A sheet of CrBr3 (R-3) (2 layers) was studied in LDA+U, where its max. atomic spin moment m<sub>s</sub> equals 3.022 μB.
Within r2SCAN, the (100) surface of K-Au compound K<sub>2</sub>Au<sub>3</sub> (Immm, #71) (slab thickness = 4.8 Å) is found to have a vacuum work function of 3.41 eV.
Within MACE-MPA-0 (machine-learned potential), the (010) surface of MoGeSi (Cmmm) (16.2 Å film) is found to have an E<sub>surf</sub> of 1.68 J/m2.
Within PW91, the strontium aluminum gallium nitride Sr<sub>6</sub>AlGaN<sub>6</sub> (P-6, #174) is found to have a m<sub>e</sub>* of 0.19 m_e.
Within rev-vdW-DF2, a sheet of NbWSe4 (Cm) (3 layers) is found to have a density of states within about 0.2 eV of the Fermi energy of 0.510 states/eV per atom.
sudburyite (palladium monoantimonide) was studied in LDA, where its density of states within about 0.4 eV of the Fermi energy equals 0.471 states/eV per atom.
Within LDA, a freestanding sheet of TaSnS<sub>2</sub>Se<sub>2</sub> (Pm, #6) (2 ML) (remark: doubtful) is found to have a vacuum work function of 5.55 eV.
a beta-GaAlO<sub>3</sub>(100) slab (C2/m, #12) (slab thickness = 17.7 Å) was studied in PBE+D3(BJ) (remark: doubtful: it includes the strain energy of another functional's geometry), where its E<sub>surf</sub> equals 0.96 J/m2.
A neutral Nb vacancy in NbWAl6 (P4/mmm) (32-atom cell, from the pure elements) was studied in r2SCAN, where its E<sub>f</sub> equals 2.48 eV.
Te<sub>Cu</sub><sup>0</sup> in chalcopyrite copper gallium ditelluride (I-42d, #122) (cell size N<sub>atoms</sub> = 32) was studied in PBE, where its average outward movement of the atoms coordinating the defect site equals 0.333 Å and its largest host-atom relaxation distance equals 1.294 Å.
the Ni-Cu-Au compound Ni<sub>2</sub>CuAu<sub>5</sub> (P2/m, #10) was studied in EAM (force field), where its transverse wave speed c<sub>T</sub> in a polycrystalline solid equals 1.493 km s⁻¹ and its θ<sub>D</sub>^el equals 203.5 K.
Zr<sub>2</sub>GeSiO<sub>8</sub> (I-4, #82) was studied in AM05, where its volume per atom equals 10.2 Å^3/atom.